Simulation summary

tungsten dioxide (Pbca)
functional: LDA
density of states N(E) averaged over approximately EF ± 0.4 eV: 0.354 states/eV per atom

Pd2AlSi (P2_1/c)
functional: r2SCAN
density of states N(E) averaged over approximately EF ± 0.4 eV: 0.222 states/eV per atom

ZrTaMo2S8 (Pmm2), +2% biaxial strain in the (010) plane, other dimensions held
functional: rev-vdW-DF2
density of states N(E) averaged over approximately EF ± 0.4 eV: 0.549 states/eV per atom
energy difference ΔE with respect to the unstrained lattice: 10.06 meV per atom
average in-plane stress (tensile positive): 4.288 GPa

NiCo3Si8 (Cmmm), -1.6% biaxial strain parallel to (001)
functional: PBEsol
density of states N(E) averaged over approximately EF ± 0.4 eV: 0.274 states/eV per atom
energy difference ΔE with respect to the unstrained lattice: 6.757 meV per atom
average in-plane stress (tensile positive): -5.469 GPa

Sc4GeTe3 (Cmmm), Cmmm-type ordering
functional: PBEsol
density of states N(E) averaged over approximately EF ± 0.4 eV: 0.477 states/eV per atom

Mg2Cu3ZnS6 (P2/m)
functional: LDA
density of states N(E) averaged over approximately EF ± 0.4 eV: 0.362 states/eV per atom

MoIr (Pnma), [001] axis strained by -3%, remaining dimensions unchanged
functional: PBEsol
density of states N(E) averaged over approximately EF ± 0.4 eV: 0.736 states/eV per atom
energy difference ΔE with respect to the unstrained lattice: 26.02 meV per atom
uniaxial stress σ (positive in tension): -19.25 GPa

Ba3Sr2CaPd3Ag3 (C2), +2% (100) biaxial strain, out-of-plane dimension fixed
functional: PBEsol
density of states N(E) averaged over approximately EF ± 0.4 eV: 0.514 states/eV per atom
energy difference ΔE with respect to the unstrained lattice: 5.582 meV per atom
average in-plane stress (tensile positive): 1.437 GPa

La2Cr3Si (P6_3/mmc)
functional: rev-vdW-DF2
density of states N(E) averaged over approximately EF ± 0.4 eV: 1.211 states/eV per atom

Ga5AlN2Sb4 (P3m1)
functional: LDA
density of states N(E) averaged over approximately EF ± 0.4 eV: 0.152 states/eV per atom

NbPdSi (Pnma), +2.4% biaxial strain in the (010) plane, other dimensions held
functional: optB88-vdW
density of states N(E) averaged over approximately EF ± 0.4 eV: 0.586 states/eV per atom

GeAs2S2Te2 (Pmm2), at 0.5 GPa
functional: rev-vdW-DF2
remark: doubtful
density of states N(E) averaged over approximately EF ± 0.4 eV: 0.339 states/eV per atom

VWSe3Te (C2/m)
functional: rev-vdW-DF2
density of states N(E) averaged over approximately EF ± 0.4 eV: 0.506 states/eV per atom

Mn3Co4Ge (Cmcm)
functional: r2SCAN
remark: doubtful
density of states N(E) averaged over approximately EF ± 0.4 eV: 0.585 states/eV per atom
spin polarization near the Fermi level: 52.63 %

MnWCr10 (P-1)
functional: HISS
density of states N(E) averaged over approximately EF ± 0.4 eV: 0.414 states/eV per atom

Nb3VTe8 (P-6m2)
functional: r2SCAN+rVV10
density of states N(E) averaged over approximately EF ± 0.4 eV: 0.460 states/eV per atom
spin polarization near the Fermi level: -6.82 %
largest local magnetic moment (spin contribution): 1.487 μ_B

Ni5In (Cmmm), spin-paired calculation
functional: r2SCAN
density of states N(E) averaged over approximately EF ± 0.4 eV: 1.551 states/eV per atom
total energy relative to the FM-initialised calculation: 33.75 meV per Ni atom

TiNb2AlC2 (P6_3/mmc), lattice fixed to that of TiMo2AlC2
functional: MS1
density of states N(E) averaged over approximately EF ± 0.4 eV: 0.255 states/eV per atom

Y3NiLiCuAl3 (P-62c)
functional: AM05
density of states N(E) averaged over approximately EF ± 0.4 eV: 0.793 states/eV per atom

SrAg2AuGa4 (I4/mmm), uniaxial strain ∥ [001]: +2.4%
functional: PBEsol
density of states N(E) averaged over approximately EF ± 0.4 eV: 0.379 states/eV per atom
uniaxial stress σ (positive in tension): 1.019 GPa

SnSeS (P4/mbm)
functional: PBEsol
density of states N(E) averaged over approximately EF ± 0.4 eV: 0.141 states/eV per atom

TaMo4Se10 (P1), at 3 GPa
functional: TM
density of states N(E) averaged over approximately EF ± 0.4 eV: 0.318 states/eV per atom

WCu3 (Pmmn), on the lattice of WNi3
functional: TM
density of states N(E) averaged over approximately EF ± 0.4 eV: 0.741 states/eV per atom

PuSn2 (Cmmm)
functional: MS1
density of states N(E) averaged over approximately EF ± 0.4 eV: 2.192 states/eV per atom
largest local magnetic moment (spin contribution): 5.345 μ_B

W2Sn3S3Se7 (P3m1)
functional: r2SCAN+rVV10
density of states N(E) averaged over approximately EF ± 0.4 eV: 0.257 states/eV per atom

beta-TiCu3
functional: BEEF-vdW
density of states N(E) averaged over approximately EF ± 0.4 eV: 0.648 states/eV per atom

Sn5SSe5Te4 (P3m1), +2% biaxial strain in the (0001) plane
functional: LDA
density of states N(E) averaged over approximately EF ± 0.4 eV: 0.330 states/eV per atom

Ge5Te6 (R-3m)
functional: TASK
density of states N(E) averaged over approximately EF ± 0.4 eV: 0.409 states/eV per atom

Ti3ZrS3Se5 (Cm), at 2 GPa
functional: OFR2
remark: doubtful: the average over energy may be far from the value at the Fermi level itself, and can even change the other way
density of states N(E) averaged over approximately EF ± 0.4 eV: 0.276 states/eV per atom

BeCu2SnSe4 (Ama2)
functional: r2SCAN
density of states N(E) averaged over approximately EF ± 0.4 eV: 0.307 states/eV per atom
ΔE relative to the I-4 configuration: 79.05 meV per atom

WRe3P6Sb2 (Cm)
functional: HSE06
density of states N(E) averaged over approximately EF ± 0.4 eV: 0.234 states/eV per atom

Nb2Pt2Se5Te3 (P3m1)
functional: r2SCAN+rVV10
density of states N(E) averaged over approximately EF ± 0.4 eV: 0.414 states/eV per atom